Simulation summary

When Sc2TeSe2 (Immm) is calculated with hybrid DFT (HSE06), the electronic part of the relative permittivity (εel) is 8.68, the optical refractive index is 2.95, the linear birefringence is 0.283, the normal-incidence reflectance below the band gap is 0.243 and the αe is 22.8 Å³ per formula unit.